Computed values

With RPBE//r2SCAN+rVV10, we obtain for the reaction CH3* + H* → CH4(g) (recombinative desorption) at the two atoms of one dimer (Ga-CH3 and P-H) on otherwise pristine GaP(001)-2×4 in the mixed-dimer model (2.36 nm² supercell) (remark: r2SCAN+rVV10 missed its lab check on barriers; a higher saddle may lie on the way; the surface rearranged as it relaxed) an activation barrier of 1.60 eV and an activation energy of the reverse reaction starting from the adsorbed products of 1.73 eV.

Calculations on the aqueous conversion of [Ni(C2F3O2)(H2O)5]⁺ (octahedral, triplet, ligand bound by 1 carboxyl O) to [Ni(C2F3O2)(H2O)4]⁺ (octahedral, triplet, ligand bound by 2 carboxyl O) (balanced by liquid water; ligand, in any protonation state: trifluoroacetate) with ωB97M-V/SMD//B3LYP-D4 with no outer waters (remark: not checked against measurements) yield a standard Gibbs energy change at 25 °C of 19.7 kJ mol⁻¹.

With HSE06 ΔSCF, we obtain for a Ga atom (bonded to 4 O at 1.82 to 1.86 Å; 4.6 Å into the β-Ga2O3 from the interface) in a stack of amorphous SiO2 on β-Ga2O3(001) (remark: atoms' shifts narrowly missed their lab check; one small model of the interface) a Ga 2p core-electron binding energy (CEBE) minus its mean inside the β-Ga₂O₃ of -0.01 eV.

Calculations on a 2-atom Pd cluster on Si(111), with one CH3 on each top Si atom (lowest form found, unreacted with the surface) with r2SCAN+rVV10 (remark: this method missed its lab check; an atom lies within the surface; a much lower form may have been missed; rests on an intact structure that is metastable against reacting with the surface; a lower structure may have been missed; the heaped form may be barely stable, or a saddle) yield a binding energy per atom relative to free atoms (positive = bound) of 1.90 eV.

Calculations on a Nb_Ga center in ZnInGaO₄ [#160] (orientationally averaged, ordered configuration, 1×10²⁰ cm⁻³ defects in the +2 charge state, without scattering by free carriers) with r2SCAN + T-matrix and Boltzmann transport (remark: this method missed its lab check on dopants that give free carriers; the defect's scattering is probably a little low; the real, disordered material conducts heat much less well; probably a little high, from the phonon mesh) yield a decrease in the lattice contribution to the thermal conductivity at 300 K of 11 % and a Δ(1/κ) at 300 K of 4.9 m K/kW.

Calculations on wurtzite-structure ZnO containing 25 at.% lithium and 25 at.% indium relative to total cations (zero stress, one Zn₂₄Li₁₂In₁₂O₄₈ special quasirandom structure (SQS)) with DFT-LDA (remark: the same calculation in r2SCAN+rVV10 missed its lab check; the gap is narrow, which makes responses unsure) yield an electronic dielectric constant in the basal plane of 4.98 and an ε∞ (E ∥ c) of 5.14.

With a mean-field microkinetic model on RPBE//rev-vdW-DF2 (worse than guessing on published processes), we obtain for thermal ABC-type ALD of CoSi (A = Co(CO)₃(NO), B = SiH₄, C = H₂) on Co/Si-terminated CoSi(100) (doses: 10 Pa for 2 s then 100 Pa for 10 s then 100 Pa for 10 s, with 5 s purges) (remark: this model missed its lab check; growth from the precursor alone may be false; the model has no sink for the precursor's carbon, so any that stays limits growth; saturation is unsure, as dense layers rebuild the surface; self-limited growth, off the film's composition, with solid SiO2 favoured; growth that counts as self-limited may still rise with the dose) a net areal density of Co atoms added per cycle at 200 °C of 1.2 atoms/nm² and a net areal density of Si atoms added per cycle at 200 °C of 2.4 atoms/nm².

With r2SCAN+rVV10//rev-vdW-DF2, we obtain for Si₂Cl₆ adspecies on the Si termination of NiSi₂(111) (remark: the same calculation in rev-vdW-DF2 missed its lab check on binding energies) a G_ads (harmonic), 10 Pa, 200 °C of 0.80 eV, a G_ads (harmonic), 10 Pa, 300 °C of 1.06 eV and a G_ads (harmonic), 10 Pa, 400 °C of 1.32 eV.

With r2SCAN+rVV10, we obtain for AlMe3 adsorbed on α-cristobalite SiO2(101) with 4.9 Si-H per nm² (associative (non-dissociative) adsorption at 0.61 nm⁻²) (remark: not checked against measurements; counts from the monomer, though the vapour can be largely dimers) a binding energy to the surface (negative if bound) of -0.58 eV.

Calculations on the gas-phase DI channel e⁻ + YCl₂(NCO) → 2e⁻ + YCl(NCO)⁺ + Cl with PBE0-D3(BJ)//ωB97X-D3(BJ) (remark: not checked against measurements) yield a 0 K thermochemical limit for the reaction of 11.68 eV.

With RPBE//rev-vdW-DF2, we obtain for Rh(Me-amd)(CO)2 adsorbed on Rh(111) precovered with 23.5 B per nm² (1.57 nm² cell, Me-amd: N,N'-dimethylacetamidinate) (remark: the same calculation in rev-vdW-DF2 missed its lab check on clean surfaces; the surface itself rearranges; an adsorbed state may be short-lived; the layer has a lower arrangement that the search missed; the search may have missed a lower arrangement of the layer) a ΔE_ads (negative for stable adsorption) of -0.25 eV.

Calculations on the etch step (*N)2(*NH)Si(OH) + HCl(g) → (*N)2(*NH)SiCl + H2O(g) (HCl replacing OH) on β-Si₃N₄(0001) slab capped with 6.0 OH/nm² and 6.0 NH/nm² (cell area 1.50 nm²) with r2SCAN+rVV10 (remark: the surface is metastable, as it has a lower form; charges from the smooth valence density) yield a Bader charge on the reacting Si in the TS of 2.98 e, a Bader charge on the reacting O in the TS of -1.35 e, a Bader charge on the reacting Cl in the TS of -0.73 e and a Bader charge on the reacting H in the TS of 0.68 e.

With r2SCAN+rVV10, we obtain for one Pt atom on free-standing monolayer 1H-MoS2 with two S vacancies, one in each face and as close as they can be, at 6% biaxial tension (where it lands) (remark: the spin state depends on the k-mesh) a Pt magnetic moment (Hirshfeld) of 0.13 μB and a N↑ − N↓ of 0 μB.

Calculations on an ordered monolayer of the phosphonic acid C6H6F9O3P (R-PO(OH)2 → RPO3H* + ½ H2, R = 1H,1H,2H,2H-perfluorohexyl) on adsorbate-free W(110) surface (2.36 molecules/nm², 1 per cell) with rev-vdW-DF2 (remark: this kind of calculation missed its lab check; such changes were mostly too negative) yield an overlayer-induced change in work function ΔW of -1.69 eV.

Calculations on the reaction MoOCl4* + Si* → MoOCl3* + SiCl* on Si-terminated Mo5Si3(110) with harmonic transition-state theory on r2SCAN+rVV10//rev-vdW-DF2 (remark: the same calculation in rev-vdW-DF2 missed its lab check on barriers; a bond is so stretched that an adsorbate may be little more than its pieces) yield a log10 of the reverse reaction rate per site in s⁻¹ at unit coverages and 300 °C of -6.3.

With DFT-LDA, we obtain for polar o-phase HfO₂ (Pca2_1) doped with Al on 6.25% of cation sites, with 1.56% of the O sites vacant for charge compensation and a further 3.12% vacant uncompensated (zero stress, one Hf₃₀Al₂O₆₁ special quasirandom structure (SQS)) (remark: not checked against measurements) a mean static k value at fixed strain of 21.8, an orientationally averaged ε∞ of 5.59, a κ along the long axis a (static, fixed strain) of 19.3, a b-axis static k value at fixed strain of 23.3 and an εc at fixed strain (static, polar axis) of 22.7.

Calculations on Cu_Zn-In_Zn in wurtzite ZnO [#186] (charge 0, atom: O with 3 Zn at 1.99 to 2.03 Å and 1 In at 2.07 Å, 2.1 Å from the defect) with r2SCAN ΔSCF (remark: such values missed their lab check) yield a change in oxygen 1s binding energy from its perfect-crystal value of 0.29 eV, an O 1s BE shift due to initial-state effects, relative to the perfect lattice of 0.40 eV and a ΔEB(O 1s) due to final-state effects (vs. the pristine host) of -0.11 eV.

Calculations on a Pca2_1 HfO₂ (101) slab in vacuum (8 cation layers) (polar axis [001], adsorbates: Cl⁻ (positive face) and H⁺ (negative face), 1 each per 36 Å²) with HSE06 on r2SCAN+rVV10 geometries (remark: not checked against measurements; sensitive to the arrangement of H; the k-mesh can miss a band edge) yield an electron affinity (EA) based on the bulk conduction band edge, on the face with positive polarisation charge of 2.19 eV and a bulk-referenced electron affinity (negative polarization face) of 0.69 eV.

Calculations on an In atom (bonded to 5 O at 2.05 to 2.25 Å) in amorphous oxide of In and Zn in the atomic ratio 1:1 (no defects, quench #2) with r²SCAN (remark: such values missed their lab check, which had only other elements; a learned potential made the glass) yield an indium-115 quadrupolar coupling C_Q of 81 MHz and an asymmetry parameter of the nuclear quadrupole interaction of 0.50.

Calculations on an In atom (bonded to 6 O; 3.60 Å from the defect) at interstitial H (charge -1; as H on metal; nearest metals Zn at 1.7 Å, Zn at 1.7 Å, In at 3.0 Å, In at 3.2 Å and Ga at 3.3 Å) in amorphous phase of In-Ga-Zn-O with 3:1:2 cation stoichiometry with HSE06 on r2SCAN geometries (remark: such values missed their lab check, which had only other elements; a learned potential made the glass; the structure isn't a minimum in HSE06; usually not the lowest form at this charge; includes a lasting rearrangement of the glass) yield an indium-115 quadrupolar coupling C_Q of -116 MHz.

With harmonic transition-state theory on rev-vdW-DF2, we obtain for the surface reaction between RuOF₄* and Si(CH₃)₃* giving RuOF₃* and SiF(CH₃)₃* on ruthenium (0001) (remark: this method missed its lab check on barriers; no saddle, as the path falls straight to the products; further bonds break past the saddle) a log10 of the forward rate constant in site⁻¹ s⁻¹ at 200 °C and unit coverages of 10.6, a log10 of the forward rate constant in site⁻¹ s⁻¹ at 300 °C and unit coverages of 11.0, a log10 of the forward rate constant in site⁻¹ s⁻¹ at 400 °C and unit coverages of 11.3 and a log10 of the reverse reaction rate per site in s⁻¹ at unit coverages and 300 °C of 3.3.

With PBEsol (partly with r2SCAN force constants) + T-matrix and Boltzmann transport, we obtain for a Cu_C center in C [#227] (charge-neutral, N↑ − N↓ = 3) (remark: the same calculation in r2SCAN missed its lab check; leaves out scattering by the defect's spin or reorientation; rough, as it's largely extrapolated to long waves; from a small supercell, whose images affect the defect strongly) a lattice thermal conductivity at 300 K for a defect concentration of 1 × 10²¹ cm⁻³ of 170 W/m·K.

Calculations on gaseous SbMe2(nPr) with PBE0-D3(BJ) yield a shortest Sb-C bond length (center to ligand) of 2.157 Å, a longest Sb-C bond length, centre to ligand of 2.166 Å, a central Sb atomic charge from intrinsic atomic orbitals of 0.72 e and a central-atom Sb charge from Bader charge analysis of 1.06 e.

With RPBE//rev-vdW-DF2, we obtain for the reaction Rh(CH3C(O)CC(CH3)O)(acac)2* → Rh(acac)2* + CH3C(O)CC(CH3)O* on Al/Rh-terminated RhAl(110) (acac: acetylacetonate) (remark: this method puts whole depositions too far uphill; the surface itself rearranges; close to its periodic image, so may depend on the cell's size) a reaction energy relative to isolated adsorbed species, without coadsorbate interactions of -0.32 eV.